DFT results

With r²SCAN, we obtain for LuAlH4F2 (I4/mmm) a volume of 13.8 Å³/atom.